Computed values

Crystal, Symmetry, Case, Functional, Remark, Result
GeSi3C6, R3m, -, DFT-LDA, -, density of states within about 0.2 eV of the Fermi level 0.183 states/eV per atom
Fe2Co3Pt3, P4mm, +1% uniaxial strain along [100], GGA-PBEsol, -, "density of states within about 0.2 eV of the Fermi level 0.839 states/eV per atom; spin polarisation near the Fermi level -36.77 %; largest spin moment on one atom 2.903 μB; energy relative to the unstrained cell 0.745 meV/atom; uniaxial stress, positive in tension 1.887 GPa"
rhombohedral WNiSi4, R-3m, at 2.5 gigapascals, GGA-PBE, doubtful, density of states within about 0.2 eV of the Fermi level 0.195 states/eV per atom
Ta2Nb3N5, R-3m, at 5 GPa, GGA-PBEsol, -, density of states within about 0.2 eV of the Fermi level 0.434 states/eV per atom
tetragonal MgPbF6, P4/mmm, at 6 gigapascals, GGA-PBEsol, -, density of states within about 0.2 eV of the Fermi level 0.287 states/eV per atom
rhombohedral YAuO3, R32, fixed YInO3 cell, AM05, -, density of states within about 0.2 eV of the Fermi level 0.925 states/eV per atom
trigonal Cr2NbMoN4, P3m1, ε_biax = +0.5% in the (0001) plane, GGA-PBEsol, -, "density of states within about 0.2 eV of the Fermi level 0.499 states/eV per atom; energy relative to the unstrained cell 0.964 meV/atom; mean in-plane stress, positive in tension 3.545 GPa"
GeGa2Te4, R-3m, -, DFT-LDA, -, density of states within about 0.2 eV of the Fermi level 0.528 states/eV per atom
tetragonal Nb2RuPt, P4/mmm, -, r²SCAN+rVV10, doubtful, density of states within about 0.2 eV of the Fermi level 0.755 states/eV per atom
ZrTi3Si3Ge, Pm, -0.75% biaxial strain in the (010) plane, r²SCAN, -, density of states within about 0.2 eV of the Fermi level 0.257 states/eV per atom
NbRh, Pmma, -1% uniaxial strain along [010], GGA-PBE, -, density of states within about 0.2 eV of the Fermi level 0.995 states/eV per atom; mean Fermi velocity 4.085 10⁵ m/s
CuInSb, I4mm, -, DFT-LDA, doubtful, density of states within about 0.2 eV of the Fermi level 0.422 states/eV per atom; mean Fermi velocity 8.559 10⁵ m/s